First-principles data

[r²SCAN+D3(BJ)] Br₄I₂K₂Th [C2/m, monoclinic] (remark: doubtful: the cell and its end members may not have kept one structure): ΔE_mix vs. P3̄1m K₂ThI₆ and P3̄1m K₂ThBr₆ = 0.405 meV atom⁻¹